DFT results

BeLiN (P21/c, monoclinic) was studied in r²SCAN+D4, where its formation energy equals -1.03 eV per atom. Within PET-OMat-S (machine-learned potential), WMo3Se4Te4 (P3m1) (remark: doubtful: it includes the strain energy of another functional's geometry) is found to have a formation energy of -0.38 eV per atom. Within rev-vdW-DF2, ThCr2Si2-type As2LaNi2 is found to have a formation energy of -0.85 eV per atom. CoF6MnNa (P42nm, tetragonal) was studied in PBE+U, where its formation energy equals -2.69 eV per atom. Within WC, Mg2S3Se2Zn3 (R3m, rhombohedral) is found to have a formation energy of -0.94 eV per atom. Within MACE-MPA-0+D3(BJ) (machine-learned potential), Li7Ag2N3 (R-3m) is found to have a formation energy of -0.34 eV per atom. Ga3InO6 (Cm, monoclinic) was studied in vdW-DF2, where its formation energy equals -1.74 eV per atom. C5GeSi4 (R3m, rhombohedral) was studied in PBEsol (remark: doubtful: it includes the strain energy of another functional's geometry), where its formation energy equals -0.12 eV per atom. Within PET-OMat-S (machine-learned potential), SiTa2V3 (P63/mmc, hexagonal) is found to have a formation energy of -0.34 eV per atom. As measured, MgGeO3 (phase not stated) has a formation enthalpy of -1208.3 kJ/mol (298 K). Within SevenNet-l3i5+D3(BJ) (machine-learned potential), magnesium metagermanate (MgGeO3) (C2/m, monoclinic) is found to have a formation energy of -2.12 eV per atom. Within SevenNet-0 (machine-learned potential), K2OSe (P-6m2, hexagonal) is found to have a formation energy of -0.89 eV per atom. In3Al2BAs6 (Cm) was studied in SevenNet-0 (machine-learned potential), where its formation energy equals -0.15 eV per atom. Ge2SSe (Pmn21) was studied in PBE (remark: doubtful: it includes the strain energy of another functional's geometry), where its formation energy equals -0.23 eV per atom. Au3Bi3In2Sn (P3m1, trigonal) was studied in r²SCAN+rVV10 (remark: doubtful: it includes the strain energy of another functional's geometry), where its formation energy equals -0.07 eV per atom. Cr3Fe3Ir2 (P-6m2, hexagonal) was studied in RPBE (remark: doubtful: it includes the strain energy of another functional's geometry), where its formation energy equals 0.07 eV per atom. Within MACE-MPA-0 (machine-learned potential), N7Ti4Zr3 (R3m, rhombohedral) is found to have a formation energy of -1.72 eV per atom. Within PBE+U, Cr2O6PrY (Imm2, orthorhombic) is found to have a formation energy of -3.14 eV per atom. InLiP2O6 (C2) was studied in r2SCAN (remark: doubtful: it includes the strain energy of another functional's geometry), where its formation energy equals -2.04 eV per atom. Within PBE, MnRu3 (P4/mmm) is found to have a formation energy of 0.05 eV per atom. Within PBE, LaCr2Cu4 (I4/mcm) is found to have a formation energy of 0.18 eV per atom. Within PBEsol, Ca3MnReSe7 (I4mm, tetragonal) is found to have a formation energy of -0.82 eV per atom. γ-Nb4N3 (I4/mmm) was studied in PET-OMat-S (machine-learned potential), where its formation energy equals -0.94 eV per atom. C3Nb4Ta2 (Cm, monoclinic) was studied in r2SCAN, where its formation energy equals -0.66 eV per atom. L12 Fe3Ga (Pm-3m, cubic) (FM ordering) was studied in r2SCAN, where its formation energy equals -0.13 eV per atom. YSc2AlN4 (Cccm) was studied in PBE, where its formation energy equals -1.50 eV per atom. Within PBEsol, O6Pb2TaZr (Fm-3m, cubic) is found to have a formation energy of -2.34 eV per atom. Within LDA, AlB2N3 (P3m1, trigonal) (remark: doubtful: it includes the strain energy of another functional's geometry) is found to have a formation energy of -1.31 eV per atom. Within PBE+D3, AsGa2Sb (Pmm2, orthorhombic) (remark: doubtful: it includes the strain energy of another functional's geometry) is found to have a formation energy of -0.23 eV per atom. Within PBE, Pb3Ge3WO12 (R3) (remark: doubtful: it includes the strain energy of another functional's geometry) is found to have a formation energy of -1.59 eV per atom. AgB2Ge2Li (P-3m1, trigonal) was studied in PET-OMat-S (machine-learned potential), where its formation energy equals 0.28 eV per atom. Al2IrMnPt4 (R-3m, rhombohedral) was studied in PBEsol, where its formation energy equals -0.48 eV per atom. AgCl6Cs2Ga (P4/mmm, tetragonal) was studied in WC (remark: doubtful: it includes the strain energy of another functional's geometry), where its formation energy equals -1.38 eV per atom.